DFT results

Q: What does r2SCAN with spin–orbit coupling give for orthorhombic Fe3Ni3Ga2 in Pmmm?
A: The MCA constant is 0.16 MJ/m³ and the E_MAE is 0.024 meV per magnetic atom.

Task: estimate the r2SCAN result for Tl3PO4 in P63 (at 300 K).
Answer: median group velocity of heat-carrying phonons along the direction of highest thermal conductivity 1.0 km/s

Task: estimate the r2SCAN with HSE06 band edges result for interstitial Ge in Sr5Ge2N6 in C2/c (in equilibrium with the phases into which the crystal would decompose).
Answer: formation energy at the VBM for charge state +4 -1.00 eV, formation energy at the VBM for charge state +3 -0.08 eV and formation energy at the VBM for charge state +2 0.78 eV

Q: What does r2SCAN with spin–orbit coupling give for orthorhombic NbFeCoIr in Pmmm?
A: The m_orb(Co) for M ∥ b is 0.033 μB and the m_orb(Ir) for M ∥ b is -0.009 μB.

Q: What does r2SCAN give for Y3PdSi2 in Pnma?
A: The unscreened plasma frequency is 1.20 eV, the r.m.s. Fermi speed is 1.71 ×10⁵ m/s, the ρ·λ is 64.5 ×10⁻¹⁶ Ω m², the ωp,min is 0.93 eV, the max. plasma freq. is 1.54 eV and the resistivity–mean free path product along the best axis is 45.1 ×10⁻¹⁶ Ω m².

Task: estimate the r2SCAN with HSE06 band edges result for a Tb dopant on a vanadium site in monoclinic AlV3O9 in C2/c (at (0.12, 0.1, 0.18), Wyckoff 8f) (remark: 4f levels left out).
Answer: (1+/2+) double donor level above the valence band 1.23 eV and (1+/2+) double donor level below the conduction band 2.67 eV

Q: What does r2SCAN give for monoclinic Ta3WMo in C2/m?
A: The energy width ΔE of the hyperbolic window is 0.00 eV.

Task: estimate the r2SCAN result for VRh2Pt3 in Fddd.
Answer: EFG asymmetry (V) 0.20 and EFG asymmetry (Rh) 0.22

Task: estimate the r2SCAN with HSE06 band edges result for Nb on Hf's site in Ca2HfO4 in Pbam (in the growth that favours it most).
Answer: defect formation enthalpy with the Fermi energy at midgap -0.70 eV

Task: estimate the r2SCAN result for monoclinic Ca4RuIr2 in C2/m.
Answer: electric field gradient Vzz at Ir 11.1 ×10²¹ V/m² and EFG asymmetry (Ir) 0.06

Task: estimate the HSE06 result for the random-alloy phase of Mg0.754Sn0.246O in Fm-3m (remark: The cell didn't keep the structure that is given, since its atoms moved up to 1.7 Å from their sites and it was strained by 6%, so its values are those of a distorted form).
Answer: computed E_gap 1.3 eV

Task: estimate the r2SCAN with HSE06 band edges result for an Y dopant on a Dy site in monoclinic Dy2O3 in C2/m (4i, frac. coords. 0.47 0 0.19, growth conditions minimizing the defect's E_form) (remark: further charges may be stable).
Answer: defect formation enthalpy with the Fermi energy at midgap 0.01 eV